With GGA-PBE, we obtain for Pb3SSe2 (space group P-3m1) (remark: doubtful) a directional harmonic mean hole mass ⟨1/mh*⟩⁻¹ of 0.126 m_e.
With GGA-PBEsol, we obtain for SnAs (space group Fm-3m) (keeping the SnSb lattice) an elastic constant C44 of 23.08 GPa, a Poisson's ratio (Hill) of 0.153, an isotropic aggregate VP of 3.186 km s⁻¹, a transverse wave speed cT in a polycrystalline solid of 2.038 km s⁻¹ and a θD from the mean sound velocity of 219.5 K.